1. intermetallic Ba3Rh4Sn4 in I-42m, Ga_Sn, 1 in 12: DFT-r2SCAN density of states within about 0.4 eV of the Fermi energy 0.548 states/eV per atom
2. intermetallic Ti3Pt2Zn in Pmma, Hf_Ti (next to 4 Pt, 4 Ti and 4 Zn), 1 in 12: DFT-PBEsol density of states within about 0.4 eV of the Fermi energy 0.953 states/eV per atom
3. iron platinum nickel nitride (Fe2PtNiN) in P4/mmm, Co_Ni, 1 in 6: DFT-PBEsol density of states within about 0.4 eV of the Fermi energy 0.845 states/eV per atom, spin polarisation near the Fermi level -52.64 %, cell spin magnetic moment 37.27 Bohr magnetons, largest atomic spin magnetic moment 2.452 Bohr magnetons
4. Ir3Ni in Fmmm: DFT-PBEsol density of states within about 0.4 eV of the Fermi energy 1.192 states/eV per atom
5. calcium iridium oxide (Ca2IrO4) in Cmmm: DFT-HSE06 density of states within about 0.4 eV of the Fermi energy 0.279 states/eV per atom
6. Ni2CuAl3 in P21/m: DFT-HSE06 density of states within about 0.4 eV of the Fermi energy 0.219 states/eV per atom
7. intermetallic Ca5Mg4Y in P4/mmm, Ca_Mg⁰ (site 1 of 2), 40-atom cell: DFT-PBEsol density of states within about 0.4 eV of the Fermi energy 1.098 states/eV per atom
8. intermetallic YNiCuZn in R3m: DFT-HSE06 density of states within about 0.4 eV of the Fermi energy 0.446 states/eV per atom